We ran B2GP-PLYP-D3(BJ)//ωB97X-D3(BJ) on the electron-impact fragmentation of Sc(SiH$_{3}$)Cl$_{2}$ gas into a rearranged Sc(SiH$_{3}$)Cl⁺ cation and the atomic anion Cl⁻ (remark: not checked against measurements) and found that its thermochemical threshold energy at 0 K is 8.35 eV.
We ran r²SCAN on nitrogen-site carbon next to aluminum-site boron in wurtzite AlN (space group P6$_{3}$mc, hexagonal) (charge -1) (remark: such values missed their lab check, which had only other elements) and found that its initial-state Al 2p binding-energy shift from the perfect crystal (mean over 3 atoms 2.4 Å from the defect's centre) is -1.01 eV, its initial-state Al 2p binding-energy shift from the perfect crystal (one atom 2.8 Å from the defect's centre) is -0.36 eV, its initial-state Al 2p binding-energy shift from the perfect crystal (mean over 2 atoms 3.1 Å from the defect's centre) is -0.36 eV, its initial-state Al 2p binding-energy shift from the perfect crystal (mean over 2 atoms 3.2 Å from the defect's centre) is -0.42 eV and its initial-state Al 2p binding-energy shift from the perfect crystal (mean over 2 atoms 3.5 Å from the defect's centre) is -0.41 eV.
We ran PBEsol on r2SCAN+rVV10 geometries on an unsupported 6-cation-layer (011) slab cleaved from ferroelectric o-ZrO$_{2}$ (Pca21) (polar axis c, with 3 H2O taken up on each face and 1 × (H⁺ taken off on the positive face and H⁺ added on the negative face) per 38 Å² cell) (remark: not checked against measurements) and found that its surface energy (mean of both faces, relative to the crystal and free H2O at 0 K) is -0.19 J/m2, its energy relative to the bulk monoclinic (P21/c) phase and free H2O at 0 K is -21.3 meV per cation and its energy of the crystal that it was cut from relative to the bulk monoclinic (P21/c) phase is 52.3 meV per cation.
We ran r2SCAN on HSE06 geometries on nitrogen-site oxygen next to silicon-site boron in β-Si$_{3}$N$_{4}$ (charge -1, spin 1/2, on the N site with 3 Si at a mean 1.74 Å, about C1 symmetry, nucleus: Si with 4 N at 1.70 to 1.76 Å, 3.1 Å from the atom with the most spin) (remark: this charge is never the stable one) and found that its net spin on the atom (in its Voronoi cell) is 0.033 electrons.
When polar orthorhombic (Pca21) HfO2 with Zr on 75% of the cation sites (stress-free, one quasi-random Zr24Hf8O64 cell) is calculated with LDA (remark: not checked against measurements), the Hill bulk modulus is 229 GPa and the Hill shear modulus is 113 GPa.
When the gas-phase dissociative ionization e⁻ + Ti(iPr)Cl3 → Ti(iPr)Cl2 + Cl⁺ + 2 e⁻ is calculated with ωB97M-V//ωB97X-D3(BJ) (remark: not checked against measurements), the thermochemical threshold energy at 0 K is 17.12 eV.
When C in place of one Ru atom in the top plane of the stepped Ru(10-15) surface (C relaxes off the site) is calculated with rev-vdW-DF2, the height of C above the clean surface's top atoms is -0.75 Å, the displacement of C from the lattice site is 0.81 Å, the distance from C to the nearest Ru is 1.98 Å, the Bader charge of C is -0.66 e and the largest displacement of a host atom is 0.08 Å.
We ran ωB97M-V//ωB97X-D3(BJ) on cleavage of the SnCl$_{2}$–NH$_{2}$ bond in gas-phase SnCl$_{2}$(NH$_{2}$) (remark: not checked against measurements) and found that its bond dissociation energy at 0 K is 1.26 eV.
We ran rev-vdW-DF2 on CH$_{3}$C(O)CC(CH)O* → CH$_{2}$C(O)CC(CH)O* + H* on Ir(211) (remark: this method missed its lab check) and found that its activation barrier from the adsorbed reactant is 0.71 eV.
We ran ωB97M-V//ωB97X-D3(BJ) on the dissociation of RuOBr$_{4}$ into RuOBr$_{3}$ and Br in the gas phase (remark: not checked against measurements) and found that its bond dissociation energy at 0 K is 0.91 eV.
We ran r²SCAN on an O vacancy near the interface of amorphous Al2O3 on amorphous InGaZnO4 (2.4 Å into the amorphous InGaZnO4 from interface 1, total charge +1, reaction: H in the O vacancy → the vacancy + H on a nearby anion) (remark: one path at one site in one model; the products have a lower arrangement; not checked against measurements) and found that its reverse barrier is 0.94 eV.
When gaseous Si(NMe2)(OMe) (name: (dimethylamido)(methoxo)silicon) is calculated with B2GP-PLYP-D3(BJ)//ωB97X-D3(BJ) (remark: not checked against measurements), the vertical ionization energy is 8.49 eV and the adiabatic ionization energy is 7.93 eV.